Simulation summary

Formula; Space group; Functional; Diffusion barrier of interstitial copper along the most favourable path [eV]
Ba₃Fe₁₀O₂₀Sn; C2/m; r2SCAN+U (on a learned potential's structures, which DFT didn't relax again where its forces were small, with any size correction from that potential's own relaxations); 0.738